Computed values

According to DFT-r2SCAN, Sc6AsP2Te3 (space group #12) has a nearest neighbours (Sc–P) of 2.64 Å, a nearest neighbours (Sc–As) of 2.70 Å and a nearest neighbours (Sc–Te) of 2.95 Å. According to r2SCAN+rVV10, Ca4GeI5 (space group #12) has a nearest neighbours (Ca–Ge) of 2.98 Å and a nearest neighbours (Ca–I) of 3.10 Å. According to DFT-r2SCAN, Mg4Pt2Ga3 (space group #12) has a nearest neighbours (Pt–Ga) of 2.58 Å and a nearest neighbours (Mg–Pt) of 2.68 Å. According to DFT-r2SCAN, Na4PdPtH4 (space group #123) has a nearest neighbours (Pt–H) of 1.66 Å, a nearest neighbours (Pd–H) of 1.68 Å and a nearest neighbours (Na–H) of 2.33 Å. At the DFT-r2SCAN level, Pd3PtAu4 (space group #139) shows a nearest neighbours (Pd–Au) of 2.83 Å and a nearest neighbours (Pd–Pt) of 2.84 Å. At the DFT-r2SCAN level, Ta2NbC2 (space group #15) shows a nearest neighbours (Ta–C) of 2.13 Å and a nearest neighbours (Nb–C) of 2.15 Å. According to DFT-r2SCAN, ordered Hf1.5Zr0.5Rh (space group #99) has a nearest neighbours (Hf–Rh) of 2.81 Å and a nearest neighbours (Zr–Rh) of 2.86 Å. At the r2SCAN+U level, Na2MnNpCl8 (space group #10) shows a nearest neighbours (Mn–Cl) of 2.39 Å, a nearest neighbours (Np–Cl) of 2.60 Å and a nearest neighbours (Na–Cl) of 2.70 Å. According to DFT-r2SCAN, VPd2Pt8 (space group #12) has a nearest neighbours (V–Pt) of 2.67 Å, a nearest neighbours (Pt–Pt) of 2.69 Å and a nearest neighbours (Pd–Pt) of 2.76 Å. At the DFT-r2SCAN level, Fr2YbF6 (space group #189) shows a nearest neighbours (Yb–F) of 2.16 Å and a nearest neighbours (Fr–F) of 3.02 Å. At the DFT-r2SCAN level, NiPdPt2 (space group P4/mmm) shows a nearest neighbours (Ni–Pt) of 2.71 Å and a nearest neighbours (Pd–Pt) of 2.71 Å. At the DFT-r2SCAN level, TlVO(SO4)2 (space group #19) shows a nearest neighbours (S–O) of 1.44 Å, a nearest neighbours (V–O) of 1.55 Å and a nearest neighbours (Tl–O) of 2.69 Å. At the r2SCAN+rVV10 level, C30H24Cl2CuN4O2 (space group #2) shows a nearest neighbours (H–C) of 1.08 Å, a nearest neighbours (C–O) of 1.22 Å, a nearest neighbours (N–C) of 1.28 Å, a nearest neighbours (C–C) of 1.38 Å, a nearest neighbours (N–Cu) of 1.99 Å and a nearest neighbours (Cu–Cl) of 2.28 Å. At the r2SCAN+rVV10 level, K3Y2ScS6 (space group C2/m) shows a nearest neighbours (Sc–S) of 2.64 Å, a nearest neighbours (Y–S) of 2.74 Å and a nearest neighbours (K–S) of 3.12 Å. According to r2SCAN+rVV10, GaPSe4 (space group #112) has a nearest neighbours (P–Se) of 2.24 Å and a nearest neighbours (Ga–Se) of 2.41 Å. At the DFT-r2SCAN level, Ag2Sb2S5 (space group P-1) shows a nearest neighbours (S–S) of 2.10 Å, a nearest neighbours (Sb–S) of 2.47 Å and a nearest neighbours (Ag–S) of 2.52 Å.